Simulation summary

## cubic platinum dialuminide (Fm-3m), V_Pt–Cl complex
RPBE on rescaled r²SCAN geometries results
remark: not checked against measurements; the lowest interstitial has a host atom off its site, which may take a high barrier to reach; in the undisturbed crystal it would dissolve less, bind to vacancies much more strongly and perhaps move faster
base-10 logarithm of the number of vacancies per host atom needed to bind half of the chlorine atoms at 100 °C: -28.1
base-10 logarithm of the number of vacancies per host atom needed to bind half of the chlorine atoms at 400 °C: -15.7
base-10 logarithm of the number of vacancies per host atom needed to bind half of the chlorine atoms at 800 °C: -9.9